{"compound": "Al2GaBP4", "space_group": "R3m", "system": "-1.2% biaxial strain parallel to (0001)", "method": "DFT (PBEsol)", "remark": "without LO-TO splitting", "maximum zone-center phonon frequency (no LO-TO splitting) [cm-1]": 718}
{"compound": "ZnSr2O3", "space_group": "Pnma", "system": "-1% biaxial strain parallel to (100)", "method": "hybrid DFT (HSE06)", "calculated min. direct gap [eV]": 4.382}
{"compound": "Al4Ru2Ti3Sc3", "space_group": "I4/mmm", "method": "DFT (r2SCAN)", "mean atomic volume [Å3/atom]": 16.7}
{"compound": "Cd2ZnSe3", "space_group": "Cc", "method": "DFT (r2SCAN)", "mean atomic volume [Å3/atom]": 26.6}